DFT results

[r2SCAN] monoclinic F1 O4 P1 W1 [C2/c], +2% biaxial strain parallel to (001): density of states within about 0.4 eV of the Fermi level = 0.690 states/eV per atom, energy relative to the unstrained cell = 3.685 meV/atom, mean in-plane stress, positive in tension = 2.534 GPa
[HSE06] rhombohedral Ag1 Mo6 Se8 [R-3]: density of states within about 0.4 eV of the Fermi level = 0.372 states/eV per atom
[LDA+SOC] tetragonal Al1 Cr4 Ga1 [P4/nmm]: density of states within about 0.4 eV of the Fermi level = 0.793 states/eV per atom
[r2SCAN] tetragonal Ge2 La1 Mn1 Pt1 [I-4m2], (001) biaxial strain, ε∥ = -3%, ε⊥ = 0: density of states within about 0.4 eV of the Fermi level = 0.393 states/eV per atom, largest spin moment on one atom = 3.871 μB, energy relative to the unstrained cell = 30.08 meV/atom, mean in-plane stress, positive in tension = -8.640 GPa
[r²SCAN+rVV10] trigonal Mo2 S3 Te5 Ti2 [P3m1]: density of states within about 0.4 eV of the Fermi level = 0.376 states/eV per atom
[LDA] Ti5SSe9 [P3m1]: density of states within about 0.4 eV of the Fermi level = 0.403 states/eV per atom
[PBEsol+SOC] UCu4Al8 [I4/mmm]: density of states within about 0.4 eV of the Fermi level = 0.652 states/eV per atom, largest spin moment on one atom = 1.990 μB, largest orbital moment on one atom, in size = 2.585 μB
[PBEsol] Y6CP2S3 [C2/m]: density of states within about 0.4 eV of the Fermi level = 0.248 states/eV per atom
[HSE06] orthorhombic Fe8 Mn1 Ni3 [Pmmm]: density of states within about 0.4 eV of the Fermi level = 0.275 states/eV per atom, spin polarisation near the Fermi level = -11.94 %, largest spin moment on one atom = 4.016 μB
[r²SCAN+rVV10] Ta3WSeTe7 [R3m]: density of states within about 0.4 eV of the Fermi level = 0.527 states/eV per atom
[HSE06] monoclinic Au8 In1 Sn2 [C2/m], -2.25% biaxial strain parallel to (001): density of states within about 0.4 eV of the Fermi level = 0.286 states/eV per atom
[LDA] triclinic Li7 Nb12 O24 [P-1]: density of states within about 0.4 eV of the Fermi level = 0.412 states/eV per atom
[r²SCAN+rVV10] tetragonal Cu1 O4 Sn3 [P4mm], +2% biaxial strain parallel to (001): density of states within about 0.4 eV of the Fermi level = 0.229 states/eV per atom, energy relative to the unstrained cell = 8.209 meV/atom, mean in-plane stress, positive in tension = 4.034 GPa
[vdW-DF3-opt1] Co5RuAl6 [Cmmm], on the lattice of Rh5RuAl6: density of states within about 0.4 eV of the Fermi level = 0.477 states/eV per atom
[LDA] orthorhombic Ga1 Zn3 Zr2 [Fmmm]: density of states within about 0.4 eV of the Fermi level = 0.530 states/eV per atom
[AM05] rhombohedral Cu1 Pd3 Sb6 Sn2 [R-3]: density of states within about 0.4 eV of the Fermi level = 0.491 states/eV per atom